Computed values

| compound | space group | functional | remark | result |
|---|---|---|---|---|
| CuCrO4 (copper chromate) | Cmcm | r²SCAN+U | - | max. atomic moment 0.68 Bohr magnetons; volume magnetization μ0M 0.00 T; energy by which FM order is favored over the best competing order -6 meV per magnetic atom |
| gallium niobium oxide (Ga2Nb3O8) | P6_3mc | DFT (r2SCAN) | the magnetic order is undecided | max. atomic moment 0.15 Bohr magnetons; volume magnetization μ0M 0.08 T; absolute value of the spin polarization at EF 100 % |